{"formula": "AlRh", "sg": "Pm-3m", "case": "randomly distributed F_Rh substitutional defects, 11.8 per 100 lattice sites, or 24% of the Rh sites", "xc": "PBEsol", "remark": "the lattice partly rebuilt itself on relaxing", "g(EF), electronic density of states per atom at the Fermi level [states/(eV atom)]": 0.24}
{"formula": "Co substituting for Sc at the Σ5 (310)[001] symmetric tilt grain boundary in L12 Al3Sc", "case": "0.95 solute atoms per nm²", "xc": "PBEsol", "remark": "not checked against measurements", "segregation energy relative to the equivalent site in bulk Al3Sc (negative if bound), most stable site [eV]": -1.43}
{"formula": "amorphous gallium zinc oxide with an atomic Ga:Zn ratio of 2:1", "case": "Zn atom (bonded to 4 O; 3.91 Å from the defect) at interstitial H (charge -1; as H on metal; nearest metals Ga at 1.6 Å, Ga at 2.0 Å, Ga at 2.5 Å, Ga at 3.1 Å and Zn at 3.4 Å)", "xc": "HSE06 on r²SCAN geometries", "remark": "such values missed their lab check; a learned potential made the glass; usually not the lowest form at this charge", "electric quadrupole interaction constant C_Q(⁶⁷Zn) [MHz]": 18.7}
{"formula": "AlTi", "sg": "P4/mmm", "case": "unsupported 2.31-nm-thick nanosheet with (111) faces, made, indices of the four-atom cell, 10 atomic layers, 300 K, current along [1-10], by projection on atomic spheres", "xc": "r2SCAN", "remark": "a lower magnetic state may have been missed; magnetic here, unlike the bulk, perhaps spuriously; functionals differ widely on its moments", "G_layer/G_total (ballistic, layer 1 from the top, Al/Ti) [%]": 7.2, "G_layer/G_total (ballistic, layer 2 from the top, Al/Ti) [%]": 10.1, "G_layer/G_total (ballistic, layer 3 from the top, Al/Ti) [%]": 10.4, "G_layer/G_total (ballistic, layer 4 from the top, Al/Ti) [%]": 11.0, "G_layer/G_total (ballistic, layer 5 from the top, Al/Ti) [%]": 11.4}
{"formula": "amorphous gallium zinc oxide with an atomic Ga:Zn ratio of 1:1", "case": "O atom (bonded to 3 Ga; 2.98 Å from the defect) at an O vacancy (charge 0; the missing O was bonded to 2 Ga and 1 Zn; nearest metals Ga at 1.4 Å, Zn at 1.8 Å, Ga at 2.0 Å, Zn at 3.1 Å and Zn at 3.2 Å)", "xc": "r2SCAN", "remark": "not checked against measurements; a learned potential made the glass; with the core hole its sign may differ", "O 1s binding energy shift in the initial-state approximation, relative to the O mean in the pristine film [eV]": -0.05, "initial-state oxygen 1s core-electron binding energy minus that of the same atom without the defect [eV]": -0.20}
{"formula": "monoclinic O2Zr", "case": "complex of nitrogen substituting for oxygen and nitrogen substituting for oxygen, charge +1, spin 1/2, on the O site with 3 Zr at a mean 2.09 Å and the O site with 3 Zr at a mean 2.09 Å, about C1 symmetry, nucleus: O with 4 Zr at 2.16 to 2.28 Å, 5.09 Å from the atom with the most spin", "xc": "HSE06", "l = 1 component of the spin population in the atom's PAW sphere [electrons]": 0.005}
{"formula": "a-InGaZnO (In:Ga:Zn = 10:1:1)", "case": "O atom (bonded to 3 In and 1 Ga; to 2 In and 1 Ga without the defect; 3.49 Å from the defect) at an O vacancy (charge +2; the missing O was bonded to 3 In and 1 Ga; nearest metals Ga at 2.0 Å, In at 2.3 Å, In at 2.4 Å, In at 2.9 Å and In at 3.5 Å)", "xc": "r2SCAN", "remark": "not checked against measurements; a learned potential made the glass; includes a lasting rearrangement of the glass; without the cell's charged background, about 0.2 eV higher per unit of positive charge; with the core hole its sign may differ", "O 1s binding energy shift in the initial-state approximation, relative to the O mean in the pristine film [eV]": 0.48, "initial-state oxygen 1s core-electron binding energy minus that of the same atom without the defect [eV]": 0.46}
{"formula": "chlorinated α-Al2O3(0001), with 5.1 terminal Cl and 5.1 bridging OH per nm²", "case": "surface O atom (bonded to 3 Al, and to Zr of the adsorbate; 2.4 Å below the adsorbate-free surface's top heavy atom) beside the adsorbed product of the step O-H* + Zr(NMe2)4 → O-Zr(NMe2)3* + HNMe2, coverage 0.73 per nm²", "xc": "r²SCAN on r²SCAN+rVV10 geometries", "remark": "the product may have lower forms", "ground-state Bader charge of O [e]": -1.64, "Q_Bader of O (final state, incl. core-hole charge) [e]": -0.95}
{"formula": "monoclinic HfO2", "sg": "P21/c", "case": "Lu on Hf's site next to Ti on Hf's site, charge +2, spin 3/2, about C1 symmetry, nucleus: Ti with 7 O at 1.83 to 2.21 Å, part of the defect, 2.12 Å from the atom with the most spin", "xc": "PBEsol on HSE06 geometries", "remark": "transition-metal guests' couplings missed their lab check; the orbital term is left out, and may be large", "axial component of the ⁴⁷Ti hyperfine tensor, (A∥ − a_iso)/2 [MHz]": -0.02}
{"formula": "solid Zn2(C9H20N3)2(hmds)2 (C9H20N3 has SMILES CCN(CC)C(=[N-])N(CC)CC)", "case": "molecular crystal, space group P-1, 2 formula units per primitive cell", "xc": "rev-vdW-DF2", "crystal density [g/cm^3]": 1.195}
{"formula": "a-InGaZnO (In:Ga:Zn = 3:2:1)", "case": "O atom (bonded to 3 In; 2.72 Å from the defect) at an O vacancy holding one H (charge -1; as H on metal; the missing O was bonded to 4 In; nearest metals In at 1.9 Å, In at 2.1 Å, In at 2.4 Å, In at 2.9 Å and Ga at 3.5 Å)", "xc": "LAK on r²SCAN geometries", "remark": "such values missed their lab check; a learned potential made the glass; it may ionize in a larger cell; metals trap two of the electrons, and in HSE06 such forms are almost never as stable as charge +1", "electric quadrupole coupling constant C_Q of the O-17 nucleus [MHz]": 5.78}
{"formula": "amorphous gallium zinc oxide with an atomic Ga:Zn ratio of 5:1", "case": "O atom (bonded to 3 Ga; 2.79 Å from the defect) at an O vacancy holding two H (charge 0; as two H on metals; the missing O was bonded to 3 Ga; nearest metals Ga at 1.9 Å, Ga at 2.1 Å, Ga at 2.6 Å, Ga at 3.0 Å and Ga at 3.4 Å)", "xc": "r2SCAN", "remark": "such values missed their lab check; a learned potential made the glass", "electric quadrupole coupling constant C_Q of the O-17 nucleus [MHz]": 4.83, "quadrupolar asymmetry parameter ηQ": 0.62}
{"formula": "otherwise H-covered Si0.5Ge0.5(001)-2×1", "case": "band of the antisymmetric Ge-H stretch of GeH3 bonded to Si (4 modes per cell) at the reacting site after the step Ge2H6(g) → GeH3* + GeH3* (at the two atoms of one dimer (bare Si and bare Si)), 2.5 nm² cell", "xc": "r²SCAN+rVV10", "remark": "the product may have lower forms", "mean bond length ⟨r⟩ of the stretching bonds [Å]": 1.530, "bond-parallel Cartesian force constant k∥ between the two bonded atoms [eV/Å²]": 15.6}
{"formula": "F segregated to a substitutional site at the Σ5 (310)[001] STGB in fcc Cu", "case": "one F atom per 0.20 nm² of boundary, pulled along its normal at 0 K with the lateral lattice held, 40-site bicrystal 3.6 Å across at its narrowest with boundaries 12 Å apart, strain counted from the clean bicrystal's length, tension positive", "xc": "RPBE", "remark": "not fully relaxed; a rearranged structure's, as it has already given way in part", "σnn(ε = 12.75%) [GPa]": 5.1, "σnn(ε = 13.5%) [GPa]": 5.6, "σnn(ε = 15%) [GPa]": 3.9}
{"formula": "amorphous indium gallium oxide with an atomic In:Ga ratio of 1:2", "case": "O atom (bonded to 3 In and 1 Ga; 3.10 Å from the defect) at an O vacancy (charge 0; the missing O was bonded to 2 In and 2 Ga; nearest metals In at 1.8 Å, Ga at 2.1 Å, Ga at 2.1 Å, In at 2.6 Å and Ga at 3.3 Å)", "xc": "r2SCAN", "remark": "such values missed their lab check; a learned potential made the glass", "electric quadrupole coupling constant C_Q of the O-17 nucleus [MHz]": -3.06, "quadrupolar asymmetry parameter ηQ": 0.84}
{"formula": "cubic O3Y2", "case": "complex of an yttrium vacancy defect and nitrogen substituting for oxygen, charge 0, spin 1, on the Y site with 6 O at a mean 2.28 Å, about C1 symmetry, nucleus: O with 4 Y at 2.29 to 2.31 Å, 3.71 Å from the atom with the most spin", "xc": "DD-PBE0 on HSE06 geometries", "remark": "the sign means little, as η is near 1", "¹⁷O quadrupolar coupling constant CQ [MHz]": 0.82}